Crystal & Symmetry & Functional & Average volume per atom [Å³ per atom] \\
\hline
intermetallic MgPd2In2 & P-3m1, #164 & r2SCAN meta-GGA & 19.3 \\